- amorphous SiO2 containing one OH for every six silicon atoms (simulated as Si36O75H6), one CH4 molecule, at the bottleneck of one simulation cell, within a ring of 12 Si and 12 O, centered 2.35 Å from the nearest atom of the unperturbed glass, shortest contact H···O 2.11 Å: transition-state theory on r²SCAN+rVV10 (remark: not checked against measurements; the glass is a bond-switching model; uncertain by an order of magnitude or more; a real film may be far more permeable) log₁₀ gas permeability in mol·m/(m²·s·Pa), that cell, dilute limit, 25 °C -27.0, log₁₀ gas permeability in mol·m/(m²·s·Pa), that cell, dilute limit, 200 °C -22.5, log₁₀ gas permeability in mol·m/(m²·s·Pa), that cell, dilute limit, 400 °C -20.1